First-principles data

At the LAK with a full core hole on r2SCAN geometries level, an O atom (neighbours Ga at 1.84 Å (which has 4 O), In at 2.06 Å (4 O), In at 2.22 Å (6 O); 2.46 Å from the defect) at an O vacancy (charge +2; the missing O was bonded to 2 In and 1 Ga; nearest metals Ga at 2.1 Å, In at 2.5 Å, In at 2.5 Å, Ga at 2.6 Å and Ga at 3.3 Å) in amorphous InGaZnO4 (convolved with a 1 eV broadening function, energies calibrated on the observed peak of ZnO) (remark: not checked against measurements; a learned potential made the glass) shows a peak absorption cross section at the oxygen K edge (1st peak out of 2) of 0.98 Mb and a σ_peak (O K-edge, 2nd of 2 peaks) of 0.54 Mb.